When the (10-10) facet of K2MnGeF6 [R-3] (film thickness 3.5 Å) is calculated with DFT-r2SCAN, the surface energy is 0.18 J/m². We ran DFT-r2SCAN on the (110) surface of MnRuNiAl [F-43m] (6.2 Å film) and found that its density of states within about 0.2 eV of the Fermi level is 0.565 states/eV per atom, its spin polarisation near the Fermi level is 20.72 % and its largest spin moment on one atom is 3.996 μB. When the (11-20) surface of BaCu2Al [R-3m] (12.8 Å film) is calculated with PET-OMAD-S (machine-learned potential), the surface energy is 0.87 J/m². When a neutral missing As atom (6-fold site) in Ca2CdAs2 [Cmc21] (calculated in a cell of 30 atoms) is calculated with DFT-r2SCAN, the mean outward shift of the defect site's first shell of neighbours is -0.055 Å and the largest shift of a host atom is 0.425 Å.